## C12H6F2N2O2 in P-1
r2SCAN+rVV10 shifted to the HSE06 gap results
onset of direct absorption at 1 per μm: 3.90 eV
theoretical onset above band gap: 0.12 eV
onset of direct absorption at 10 per μm: 3.91 eV
direct absorption at 589 nm: 0.00 per μm
efficiency of an ideal solar cell 0.5 μm thick by direct absorption: 0.1 %

## CdNpCl6 in C2/m
r2SCAN+rVV10 shifted to the HSE06 gap results
onset of direct absorption at 1 per μm: 3.55 eV
theoretical onset above band gap: 0.11 eV
onset of direct absorption at 10 per μm: 4.49 eV
direct absorption at 589 nm: 0.00 per μm
efficiency of an ideal solar cell 0.5 μm thick by direct absorption: 0.6 %

## C14H30N8O4Pt in P-1, No. 2
r2SCAN+rVV10 shifted to the HSE06 gap results
onset of direct absorption at 1 per μm: 3.62 eV
theoretical onset above band gap: 0.07 eV
onset of direct absorption at 10 per μm: 3.63 eV
direct absorption at 589 nm: 0.00 per μm
efficiency of an ideal solar cell 0.5 μm thick by direct absorption: 0.8 %

## CoCaF5 in C2/m, No. 12
r2SCAN+U shifted to the HSE06 gap results
onset of direct absorption at 1 per μm: 4.83 eV
theoretical onset above band gap: 0.31 eV
onset of direct absorption at 10 per μm: 5.48 eV
direct absorption at 589 nm: 0.00 per μm
efficiency of an ideal solar cell 0.5 μm thick by direct absorption: 0.0 %

## VMg3I8 in R-3m, No. 166
r2SCAN+U+rVV10 shifted to the HSE06 gap results
onset of direct absorption at 1 per μm: 4.52 eV
theoretical onset above band gap: 0.72 eV
onset of direct absorption at 10 per μm: 5.18 eV
direct absorption at 589 nm: 0.00 per μm
efficiency of an ideal solar cell 0.5 μm thick by direct absorption: 0.0 %

## ZnH2Se2O8 in P21/c
r2SCAN shifted to the HSE06 gap results
onset of direct absorption at 1 per μm: 5.80 eV
theoretical onset above band gap: 0.63 eV
onset of direct absorption at 10 per μm: 6.42 eV
direct absorption at 589 nm: 0.00 per μm
efficiency of an ideal solar cell 0.5 μm thick by direct absorption: 0.0 %

## Rb2AsO3F in Pnma
r2SCAN shifted to the HSE06 gap results
onset of direct absorption at 1 per μm: 6.11 eV
theoretical onset above band gap: 0.55 eV
onset of direct absorption at 10 per μm: 7.04 eV
direct absorption at 589 nm: 0.00 per μm
efficiency of an ideal solar cell 0.5 μm thick by direct absorption: 0.0 %

## W2FeTlO8 in P-3m1, No. 164
r2SCAN+U shifted to the HSE06 gap results
onset of direct absorption at 1 per μm: 3.84 eV
theoretical onset above band gap: 0.12 eV
onset of direct absorption at 10 per μm: 3.94 eV
direct absorption at 589 nm: 0.00 per μm
efficiency of an ideal solar cell 0.5 μm thick by direct absorption: 0.2 %

## Rb2ZnI4 in P21/m
r2SCAN+rVV10 shifted to the HSE06 gap results
onset of direct absorption at 1 per μm: 4.22 eV
theoretical onset above band gap: 0.06 eV
onset of direct absorption at 10 per μm: 4.84 eV
direct absorption at 589 nm: 0.00 per μm
efficiency of an ideal solar cell 0.5 μm thick by direct absorption: 0.0 %

## SnBeK2S4 in I-4, No. 82
r2SCAN+rVV10 shifted to the HSE06 gap results
onset of direct absorption at 1 per μm: 3.51 eV
theoretical onset above band gap: 0.07 eV
onset of direct absorption at 10 per μm: 4.00 eV
direct absorption at 589 nm: 0.00 per μm
efficiency of an ideal solar cell 0.5 μm thick by direct absorption: 1.2 %

## K4(CO3)2·3H2O in C2/c, No. 15
r2SCAN+rVV10 shifted to the HSE06 gap results
onset of direct absorption at 1 per μm: 7.64 eV
theoretical onset above band gap: 1.46 eV
onset of direct absorption at 10 per μm: 8.22 eV
direct absorption at 589 nm: 0.00 per μm
efficiency of an ideal solar cell 0.5 μm thick by direct absorption: 0.0 %

## Ge2ClF4 in P1, No. 1
r2SCAN shifted to the HSE06 gap results
onset of direct absorption at 1 per μm: 5.16 eV
theoretical onset above band gap: 0.11 eV
onset of direct absorption at 10 per μm: 5.50 eV
direct absorption at 589 nm: 0.00 per μm
efficiency of an ideal solar cell 0.5 μm thick by direct absorption: 0.0 %

## Ag5KCl6 in C2/m, No. 12
r2SCAN shifted to the HSE06 gap results
onset of direct absorption at 1 per μm: 4.12 eV
theoretical onset above band gap: 1.17 eV
onset of direct absorption at 10 per μm: 4.80 eV
direct absorption at 589 nm: 0.00 per μm
efficiency of an ideal solar cell 0.5 μm thick by direct absorption: 0.3 %

## C15H19N in P-1, No. 2
r2SCAN+rVV10 shifted to the HSE06 gap results
onset of direct absorption at 1 per μm: 4.76 eV
theoretical onset above band gap: 0.05 eV
onset of direct absorption at 10 per μm: 5.86 eV
direct absorption at 589 nm: 0.00 per μm
efficiency of an ideal solar cell 0.5 μm thick by direct absorption: 0.0 %

## MnTiO3 in Pnma
r2SCAN+U shifted to the HSE06 gap results
onset of direct absorption at 1 per μm: 3.00 eV
theoretical onset above band gap: 0.11 eV
onset of direct absorption at 10 per μm: 3.23 eV
direct absorption at 589 nm: 0.00 per μm
efficiency of an ideal solar cell 0.5 μm thick by direct absorption: 4.5 %

## Tl3NaCs2Br6 in C2/m, No. 12
r2SCAN+rVV10 shifted to the HSE06 gap results
onset of direct absorption at 1 per μm: 4.22 eV
theoretical onset above band gap: 0.32 eV
onset of direct absorption at 10 per μm: 4.84 eV
direct absorption at 589 nm: 0.00 per μm
efficiency of an ideal solar cell 0.5 μm thick by direct absorption: 0.0 %

## Ti2O(PO4)2·2H2O in P-1, No. 2
r2SCAN shifted to the HSE06 gap results
onset of direct absorption at 1 per μm: 4.71 eV
theoretical onset above band gap: 0.20 eV
onset of direct absorption at 10 per μm: 4.90 eV
direct absorption at 589 nm: 0.00 per μm
efficiency of an ideal solar cell 0.5 μm thick by direct absorption: 0.0 %

## HfCdRbF7 in Cmcm, No. 63
r2SCAN shifted to the HSE06 gap results
onset of direct absorption at 1 per μm: 8.14 eV
theoretical onset above band gap: 0.70 eV
onset of direct absorption at 10 per μm: 8.84 eV
direct absorption at 589 nm: 0.00 per μm
efficiency of an ideal solar cell 0.5 μm thick by direct absorption: 0.0 %

## Lu13Gd3O24 in C2, No. 5
r2SCAN shifted to the HSE06 gap results
onset of direct absorption at 1 per μm: 5.29 eV
theoretical onset above band gap: 0.06 eV
onset of direct absorption at 10 per μm: 6.38 eV
direct absorption at 589 nm: 0.00 per μm
efficiency of an ideal solar cell 0.5 μm thick by direct absorption: 0.0 %

## PaPmBa2S6 in P2_1/c, No. 14
r2SCAN+rVV10 shifted to the HSE06 gap results
remark: 4f levels left out
onset of direct absorption at 1 per μm: 3.21 eV
theoretical onset above band gap: 0.05 eV
onset of direct absorption at 10 per μm: 3.35 eV
direct absorption at 589 nm: 0.00 per μm
efficiency of an ideal solar cell 0.5 μm thick by direct absorption: 2.8 %

## AuSrO2 in C2/m, No. 12
r2SCAN shifted to the HSE06 gap results
onset of direct absorption at 1 per μm: 3.02 eV
theoretical onset above band gap: 0.14 eV
onset of direct absorption at 10 per μm: 3.13 eV
direct absorption at 589 nm: 0.00 per μm
efficiency of an ideal solar cell 0.5 μm thick by direct absorption: 4.4 %

## NdFr3Sb2O6 in P-3m1, No. 164
r2SCAN shifted to the HSE06 gap results
remark: 4f levels left out
onset of direct absorption at 1 per μm: 3.95 eV
theoretical onset above band gap: 0.07 eV
onset of direct absorption at 10 per μm: 4.20 eV
direct absorption at 589 nm: 0.00 per μm
efficiency of an ideal solar cell 0.5 μm thick by direct absorption: 0.0 %

## Rb3K3SrI8 in R-3m
r2SCAN+rVV10 shifted to the HSE06 gap results
onset of direct absorption at 1 per μm: 5.08 eV
theoretical onset above band gap: 0.02 eV
onset of direct absorption at 10 per μm: 5.78 eV
direct absorption at 589 nm: 0.00 per μm
efficiency of an ideal solar cell 0.5 μm thick by direct absorption: 0.0 %

## C28H22N8O6 in P-1, No. 2
r2SCAN+rVV10 shifted to the HSE06 gap results
onset of direct absorption at 1 per μm: 4.01 eV
theoretical onset above band gap: 0.02 eV
onset of direct absorption at 10 per μm: 4.24 eV
direct absorption at 589 nm: 0.00 per μm
efficiency of an ideal solar cell 0.5 μm thick by direct absorption: 0.0 %